Simulation summary

Formula, Space group, System, Functional, Remark, Transition level above valence band (+2/-1) [eV], Transition level below conduction band (+2/-1) [eV]
Bi10Mo3O24, C2, "N on O's site, site 4c at 0.18 0.14 0.84", hybrid DFT (HSE06), further charges may be stable, 1.22, 2.60